PET-MAD-S 1.6 (machine-learned potential) gives InGa3Sb4 [P3m1] an enthalpy of formation of -0.21 eV per atom.
PW91 predicts that GeBi2Sb2Te7 [P3m1, #156] (remark: doubtful: it includes the strain energy of another functional's geometry) has an enthalpy of formation of -0.16 eV per atom.
PBE+U predicts that Gd4Ni2Sn5 [C2/m] has an enthalpy of formation of -0.65 eV per atom.
DFT-PBE predicts that Al2AsSb [P3m1, #156] has an enthalpy of formation of -0.29 eV per atom.
MACE-MPA-0 (machine-learned potential) gives LuYSc2O6 [Imm2] an enthalpy of formation of -3.64 eV per atom.
DFT-PBEsol gives AlIn3Y2N6 [Cm, #8] an enthalpy of formation of -0.69 eV per atom.
LAK gives In2GaAs2Sb [P3m1] (remark: doubtful: it includes the strain energy of another functional's geometry) an enthalpy of formation of -0.33 eV per atom.
DFT-PBEsol predicts that TiTlCsF6 [P3m1, #156] has an enthalpy of formation of -3.02 eV per atom.
DFT-r2SCAN predicts that Al2GaN3 [Cm, #8] (ordering with Cm symmetry, 39% of pairs unlike) (remark: doubtful: it includes the strain energy of another functional's geometry) has an enthalpy of formation of -1.35 eV per atom.
PET-OMat-S (machine-learned potential) predicts that RuSi [F-43m, #216] has an enthalpy of formation of 0.30 eV per atom. In experiments on RuSi (phase not stated), the formation enthalpy is -15.9 kcal/mol (298 K).
BLYP predicts that MgGeN2 [R3m, #160] has an enthalpy of formation of -0.48 eV per atom.
PET-OMat-S (machine-learned potential) gives NiPdRhFe [Pmmm, #47] an enthalpy of formation of -0.03 eV per atom.
SevenNet-0 (machine-learned potential) predicts that TiHfSr2O6 [P4/mbm, #127] has an enthalpy of formation of -3.30 eV per atom.
DFT-r2SCAN predicts that δ′-NbN [P6_3/mmc, #194] has an enthalpy of formation of -1.14 eV per atom. Experiment gives NbN (phase not stated) a formation enthalpy of -236.4 kJ/mol (298.15 K).
DFT-PBEsol gives TaTiGe2Si2 [C2, #5] an enthalpy of formation of -0.50 eV per atom.
DFT-r2SCAN gives TaLaBa2O6 [R-3, #148] (remark: doubtful: it includes the strain energy of another functional's geometry) an enthalpy of formation of -3.39 eV per atom.
DFT-r2SCAN gives NiCoRuTa [F-43m, #216] (remark: doubtful: it includes the strain energy of another functional's geometry) an enthalpy of formation of -0.04 eV per atom.
PET-OMat-S (machine-learned potential) predicts that GePb5 [P3m1, #156] has an enthalpy of formation of 0.30 eV per atom.
DFT-PBE predicts that MoV4As3 [I4/mcm, #140] has an enthalpy of formation of -0.34 eV per atom.
SevenNet-l3i5 (machine-learned potential) gives Sn4Cu4AgAu3 [Amm2, #38] an enthalpy of formation of -0.06 eV per atom.
DFT-PBE predicts that ZnPbSSe [Pmm2, #25] has an enthalpy of formation of -0.44 eV per atom.
MACE-MPA-0 (machine-learned potential) predicts that Zn3CSe [Pmmm] has an enthalpy of formation of 0.29 eV per atom.
DFT-PBEsol gives W5Hf3N8 [Pmm2, #25] an enthalpy of formation of -0.83 eV per atom.
WC predicts that Sn2Au3Co3 [Amm2, #38] (remark: doubtful: it includes the strain energy of another functional's geometry) has an enthalpy of formation of 0.17 eV per atom.